DFT results

When InOF (Pmn21) is calculated with r2SCAN+rVV10, the formation energy per atom is -2.27 eV/atom.
We ran r2SCAN+rVV10 on Li5Sn6 (Immm) and found that its formation energy per atom is -0.26 eV/atom.
When Y2IrI2 (P-3m1) is calculated with LDA, the formation energy per atom is -1.09 eV/atom.
We ran PBEsol on SrCuGe3 (I4mm) and found that its formation energy per atom is -0.39 eV/atom.
We ran r2SCAN on Ag2ScInF12 (P-1) and found that its formation energy per atom is -2.33 eV/atom.
When BaSrPt (Pnma) is calculated with r2SCAN, the formation energy per atom is -0.69 eV/atom.
When LiMgPdSb (F-43m) is calculated with r2SCAN, the formation energy per atom is -0.49 eV/atom.
We ran r2SCAN on YGe2 (I41/amd) and found that its formation energy per atom is -0.57 eV/atom.
When IrCuBe2 (Fm-3m) is calculated with r2SCAN, the formation energy per atom is -0.41 eV/atom.
We ran r2SCAN on ScOBr (P4/nmm) and found that its formation energy per atom is -3.00 eV/atom.
When NaPd3H4 (Cmmm) is calculated with r2SCAN, the formation energy per atom is -0.14 eV/atom.
When Li4SbBr (I4_1/a) is calculated with r2SCAN+rVV10, the formation energy per atom is -0.98 eV/atom.
We ran r2SCAN on CsIn6Sn (R-3m) and found that its formation energy per atom is -0.14 eV/atom.
We ran r2SCAN+rVV10 on ordered Hg0.5Cd0.5S (Ibam) and found that its formation energy per atom is -0.47 eV/atom.
When IrSCl (Pmmn) is calculated with r2SCAN+rVV10, the formation energy per atom is -0.61 eV/atom.
When LuAlO3 (R3c) is calculated with r2SCAN, the formation energy per atom is -3.56 eV/atom.